Computed values

We ran PBEsol ΔSCF on r2SCAN+rVV10 geometries on a C atom (bonded to 3 H and C; one of 3 alike) of intact adsorbed tBuCOOH on surface of dried amorphous SiO2, with exposed Si atoms under strain and 1.4 free OH per square nanometre (adsorbed at an areal density of 0.69/nm²) (remark: not checked against measurements; one small patch, and a learned potential made the glass; the surface is metastable, as it has a lower form; at best metastable, as a reacted form is lower) and found that its core-level C 1s binding-energy shift (relative to C bonded to 3 H and C in gaseous tBuCOOH) is 0.46 eV.